Calculated properties

Task: estimate the r²SCAN result for SmTiO2N (space group Pmc21).
Answer: ΔH_f -2.98 eV/atom

Q: What does HSE06+D3 give for In(SeO4)(OH) (space group P2_1/c, no. 14)?
A: The calculated smallest direct gap is 4.65 eV, the calculated fundamental gap including spin–orbit effects is 4.64 eV, the ρ is 4.56 g/cm³ and the energy above the lowest-energy combination of other phases is -20 meV atom⁻¹.

Q: What does r²SCAN give for a FeCoSn2(010) slab (space group P2/m, no. 10)?
A: The E_ad of H using r²SCAN is -0.72 eV, the E_ad of O using r²SCAN is -0.35 eV and the r2SCAN adsorption energy of H relative to that of O is -0.37 eV.

Task: estimate the r²SCAN result for CaYGe3 (space group P21/m).
Answer: ρ 5.08 g/cm³, cohesive energy E_c 4.25 eV/atom and total DOS at the Fermi energy 0.333 per eV per atom

Q: What does r²SCAN give for Pt3GaSi4 (space group P63/mmc)?
A: The bulk modulus B is 163 GPa.

Q: What does r²SCAN give for CoNiSi (space group Pnma) (remark: the magnetic order is undecided)?
A: The maximum local magnetic moment is 1.20 μB, the magnetization is 0.00 T, the absolute value of the spin polarization at E_F is 0.00 % and the energy gain of the FM state over the most stable alternative spin configuration is -2 meV per magnetic atom.

Q: What does r2SCAN+rVV10, against HSE06's band edges give for Pd_Ag in AgCdBeAlS4 (space group Pc, no. 7)?
A: The ionization energy of the deepest defect level, measured from the nearer band edge is 1.49 eV, the donor ionisation energy (E_C − E_D) is 2.60 eV, the acceptor charge transition level referenced to the VBM is 1.90 eV, the classical carrier capture barrier ΔE_b is 1.46 eV and the acceptor PL peak energy is 1.51 eV.

Task: estimate the r²SCAN result for RhTiVO6 (space group P-42_1m, no. 113).
Answer: calculated E_gap 0.32 eV

Task: estimate the r²SCAN result for MoSi2P4 (space group R3m).
Answer: bulk modulus B 41 GPa

Q: What does r²SCAN give for a Na2P(0001) slab (space group P-6m2, no. 187) (remark: on the first side of (0001), O next to Na, H to P)?
A: The r2SCAN final-state (FS) energy of H2O split into neighbouring adsorbates is -1.85 eV.

Task: estimate the r2SCAN+rVV10 result for ordered Na0.5Li0.5Mg2Al5Te10 (space group I-4, no. 82).
Answer: mean atomic volume 32.2 Å^3/atom

Task: estimate the r²SCAN result for the (010) surface of KLiGdF5 (space group P21/c).
Answer: γ_surf 0.50 J/m2

Q: What does r²SCAN give for Ba2Zn(BO3)F3 (space group R3m, no. 160)?
A: The modulus of elasticity in shear is 35.4 GPa and the elastic modulus is 90.5 GPa.

Q: What does QSGW with the vertex give for Sr4YBiSe4 (space group I4/m, no. 87)?
A: The fundamental gap from vertex-corrected quasiparticle self-consistent GW is 2.23 eV and the smallest direct gap in vertex-corrected quasiparticle self-consistent GW is 2.37 eV.

Q: What does r²SCAN give for a Cs2ZnSi4(023) slab (space group Fddd, no. 70)?
A: The γ_surf is 0.17 J/m2.

Task: estimate the HSE result for LiLa2AsO6 (space group R-3, no. 148).
Answer: calculated E_gap 5.98 eV

Q: What does r2SCAN+D4 give for AgRhTe4 (space group P2/m, no. 10) (no spin)?
A: The ρ is 7.56 g/cm³ and the total DOS at the Fermi energy is 0.326 per eV per atom.

Task: estimate the r2SCAN+rVV10 result for BaIr2P2 (space group P3_221, no. 154).
Answer: ΔH_f -0.97 eV/atom

Q: What does HSE give for calcite-type gallium orthoborate (space group R-3c, no. 167)?
A: The calculated smallest direct gap is 6.24 eV, the ρ is 4.98 g/cm³ and the energy above the lowest-energy combination of other phases is -8 meV atom⁻¹.

Q: What does r²SCAN give for Hf3Pb2C2 (space group P-6m2, no. 187)?
A: The mean atomic volume is 18.3 Å^3/atom.

Task: estimate the r²SCAN result for the (021) surface of Ba2YCu4O8 (space group Cmmm).
Answer: γ_surf 0.93 J/m2

Q: What does r2SCAN+rVV10 give for the (11-20) surface of CaHgCdF6 (space group P-6)?
A: The γ_surf is 0.81 J/m2.

Task: estimate the r²SCAN result for MnNi2Pd3 (space group P-3m1, no. 164).
Answer: ΔH_f -0.16 eV/atom

Task: estimate the r²SCAN result for CuAg5 (space group P4/mmm, no. 123).
Answer: ΔH_f 0.04 eV/atom